- FeRh2Al8 (Immm, orthorhombic), (001) face, 10.7 Å film: DFT-PBEsol (remark: not the ground state) surface energy per unit area 1.81 J m-2
- V3CrAl2C2 (P3m1), (11-20) surface, 4.3 Å film: DFT-HSE06 (remark: doubtful: it includes the strain energy of another functional's geometry) surface energy per unit area 2.76 J m-2